LDA predicts that Y31RhAg32 [Im-3m] has a ΔEf of -0.36 eV atom⁻¹. PBE0 predicts that Pb8Ge7RuF48 [P-1] has a ΔEf of -2.52 eV atom⁻¹.